According to r²SCAN+rVV10 with HSE06 band edges, α-NaFeO2-type KBiS2 (10-14) with a cubic ScNiSb (110) overlayer has a valence band offset (film relative to the substrate) of 2.04 eV and a conduction band offset (film relative to the substrate) of 0.710 eV.
According to r²SCAN+rVV10 with HSE06 band edges, cubic GaAs (110) with a cubic ZrO2 (110) overlayer has a valence band offset (film relative to the substrate) of -2.68 eV and a conduction band offset (film relative to the substrate) of 1.01 eV.
According to r²SCAN+rVV10 with HSE06 band edges, cubic MgS (100) with a monoclinic La2SiO5 (100) overlayer has a valence band offset (film relative to the substrate) of -1.73 eV and a conduction band offset (film relative to the substrate) of 0.682 eV.
According to r²SCAN+rVV10 with HSE06 band edges, hexagonal ZnO (10-10) with a MoSi2-type OsAl2 (001) overlayer has a valence band offset (film relative to the substrate) of 2.01 eV and a conduction band offset (film relative to the substrate) of 0.520 eV.
At the r²SCAN+rVV10 with HSE06 band edges level, rhombohedral NaScO2 (0001) with a cubic Cu3TaS4 (110) overlayer shows a valence band offset (film relative to the substrate) of 1.14 eV and a conduction band offset (film relative to the substrate) of -1.80 eV.
At the r²SCAN+rVV10 with HSE06 band edges level, Pm-3m RbAu(110) on P3221 SiO2(01-11) shows a valence band offset (film relative to the substrate) of 5.54 eV and a conduction band offset (film relative to the substrate) of -2.15 eV.
At the r²SCAN+rVV10 with HSE06 band edges level, trigonal SiO2 (10-11) with a rhombohedral AlF3 (11-20) overlayer, lattice match 4 shows a valence band offset (film relative to the substrate) of -2.93 eV and a conduction band offset (film relative to the substrate) of -0.0478 eV.
According to r²SCAN+rVV10 with HSE06 band edges, hexagonal WSe2 (0001) with a tetragonal Tb2O2Te (101) overlayer (remark: 4f levels left out) has a valence band offset (film relative to the substrate) of 0.695 eV and a conduction band offset (film relative to the substrate) of 1.04 eV.